DFT results

When the neutral iron vacancy in ferrous pseudobrookite (FeTi$_2$O$_5$) (48-atom simulation cell, with respect to the elemental phases) is calculated with GGA-PBEsol, the formation energy is -0.24 eV.

We ran r²SCAN+SOC on ordered Ta$_{1.5}$Nb$_{1.5}$W$_2$Mo$_2$ [Cmmm] (remark: doubtful: it includes the strain energy of another functional's geometry) and found that its energy of mixing from Ta3W2Mo2 and Nb3W2Mo2 in the Fmmm structure is 0.074 meV/atom.

We ran LDA on a neutral Rb interstitial in RbGeO6I [P312] (27-atom cell, from the pure elements) (remark: doubtful: it includes the strain energy of another functional's geometry) and found that its formation energy is -2.31 eV.

We ran mBJ on Zn2AlInN2O2 [Pc] and found that its median energy of the optical transitions is 9.101 eV.